Computed values

a free-standing (010) film of 6 cation layers cut from polar orthorhombic (Pca21) ZrO2, polar axis c, in-plane lattice relaxed, with areas as cut, bare
functional: one-shot HSE06 on r2SCAN+rVV10 orbitals and geometries
remark: not checked against measurements
E_surf (mean of both faces): 1.73 J/m^2
energy difference E − Em (m: bulk monoclinic P21/c phase): 544.1 meV per cation
energy of the parent bulk crystal relative to the bulk monoclinic (P21/c) phase: 62.4 meV per cation

unsupported 8-cation-layer (111) slab cleaved from ferroelectric o-HfO2 (Pca21), polarized along c, with F⁻ adsorbates on the positive surface and fluorine substituted for oxygen on the negative, each at a coverage of 1 per 45 Å²
functional: PBEsol on r2SCAN+rVV10 geometries
remark: not checked against measurements
E_surf (mean of both faces, relative to the crystal and free HF and H2O at 0 K): 0.85 J/m^2
energy with respect to the bulk monoclinic (P21/c) phase and isolated HF and H2O molecules at 0 K: 208.3 meV per cation
energy of the parent bulk crystal relative to the bulk monoclinic (P21/c) phase: 60.0 meV per cation
per-pair energy of placing charges on the bare film's surfaces by reaction with HF and elimination of H2O (negative means energetically favourable): -3.844 eV
ΔE_vac (P+ surface minus P− surface): 0.76 eV